{"formula": "LaBiIn2O6", "sg": "Pmn21", "xc": "r2SCAN", "energy of mixing from BiInO3 and LaInO3 in the Pnma structure [meV/atom]": 5.195}